DFT results

crystal; space group; system; theory; ionization potential [eV]
HfMoO₄ (110) surface; I4₁/amd, tetragonal; t_film = 7.0 Å; r2SCAN+D3(BJ)-ATM; 4.08